- Si2CGe (space group R3m), neutral Ge-on-Si antisite (next to 4 C), 32-atom cell, from the pure elements: PBEsol+D3 (remark: doubtful: it includes the strain energy of another functional's geometry) formation energy E_f 0.80 eV
- monoclinic scandium indium gallium nitride (Sc₂InGa₂N₅) (space group #8): DFT (PBE) formation enthalpy -0.63 eV atom⁻¹
- half-Heusler CoZrSb, (110) facet, 6.5-Å-thick slab: MACE-MPA-0 (machine-learned potential) surface energy per unit area 1.52 J/m^2
- orthorhombic BiAgOCl₂ (space group #63), freestanding sheet, 2 ML: DFT-LDA (remark: doubtful: the cells may differ in a second way, such as a distortion that only some of them made, so their differences needn't come from the stated change) conduction band minimum below the vacuum level 4.06 eV